DFT results

Q: What does r²SCAN+rVV10 give for Pd6 cluster adsorbed on the bare TiN(111) surface with Ti termination (putative global minimum, unreacted with the surface) (remark: this method missed its lab check; a larger cell may hold a lower, longer shape; the program warned about an electronic state; the slab's magnetism may be an artefact)?
A: The cluster binding energy per atom vs. separated adatoms on the surface (positive = bound) is 0.24 eV and the ΔE for detaching one adatom to infinite separation on the surface is 0.48 eV.

Q: What does harmonic transition-state theory on RPBE//rev-vdW-DF2 give for Al(CH₃)₃I* dissociation into Al(CH₃)₂I* and CH₃* on Cu(111)?
A: The 300 °C reverse rate constant per site at unit coverages, log10(k/s⁻¹) is 5.2.

Q: What does r²SCAN+rVV10 give for atomic fluorine on Co(0001) precovered with a monolayer of H at fcc hollow sites (coverage 1.19 per nm², reacted: HF (with H from the surface, unbound)) (remark: not checked against measurements; other products may be lower)?
A: The ΔE_ads, reactive, from the gas phase (exothermic < 0) is -3.60 eV.

Q: What does DFT-r2SCAN give for an O atom (neighbours Ga at 1.80 Å (which has 3 O), Ga at 1.86 Å (4 O), In at 2.60 Å (6 O); 2.96 Å from the defect) at an O vacancy (charge +1; the missing O was bonded to 1 In and 2 Ga; nearest metals Ga at 1.8 Å, Ga at 1.9 Å, In at 2.2 Å, Ga at 3.0 Å and Ga at 3.2 Å) in amorphous InGaZnO_x (In/Ga/Zn molar ratio 1/4/1) (remark: a learned potential made the glass; this form is never the stable one in HSE06)?
A: The s contribution to the local spin moment in the PAW sphere is 0.003 electrons and the p component of the local spin magnetization in the PAW sphere is 0.067 electrons.

Task: estimate the r²SCAN+rVV10 result for tricarbonyl(cycloheptatriene)molybdenum adsorbed on a full inhibitor layer of (dimethylamino)trimethylsilane (bound by SiMe3(NMe2) → SiC5H14N* + ½ H2; 2.0 per nm²) on clean (110) facet of Mo (cell footprint 1.54 nm²) (remark: it binds more strongly between the inhibitors).
Answer: minimum O(molecule)–H(inhibitor) distance 2.42 angstrom, height of the precursor's Mo relative to the undisturbed layer's topmost non-H atom 2.1 angstrom and net Bader charge on the adsorbed molecule -0.22 e

Task: estimate the DFT-r2SCAN result for a boron interstitial (Bᵢ) in wurtzite BeO (space group P6₃mc, No. 186) (remark: the spin is unsure; a lower state may be missing).
Answer: N_unpaired (q = +1) 0.0, N_unpaired (q = 0) 1, N_unpaired (q = -1) 0.0, N_unpaired (q = -3) 0.0 and m_loc(B), q = 0, PAW-sphere projection 0.30 μ_B

Task: estimate the DFT-r2SCAN result for a substitutional titanium impurity at the yttrium site (Ti_Y) in cubic O₃Y₂ (site 8a, first coordination shell 6 × O, average site–O distance 2.28 Å) (remark: the spin is unsure).
Answer: N_unpaired (q = +1) 0.0, N_unpaired (q = 0) 1, N_unpaired (q = -1) 2, m_loc(Ti), q = 0, PAW-sphere projection 0.88 μ_B and m_loc(Ti), q = -1, PAW-sphere projection 1.54 μ_B

Q: What does DFT-r2SCAN give for an O atom (bonded to 2 In, 1 Ga and 1 Zn; 3.20 Å from the defect) at an O vacancy (charge 0; the missing O was bonded to 1 In, 2 Ga and 1 Zn; nearest metals Zn at 1.5 Å, Ga at 1.7 Å, Ga at 2.3 Å, In at 2.4 Å and Ga at 3.7 Å) in underdense amorphous InGaZnO₄ of density 5.53 g/cm³ (remark: not checked against measurements; a learned potential made the glass; with the core hole its sign may differ)?
A: The initial-state O 1s binding energy relative to the average for oxygen in the defect-free film is 0.37 eV and the O 1s BE shift (initial state only, same atom, defective minus pristine) is -0.11 eV.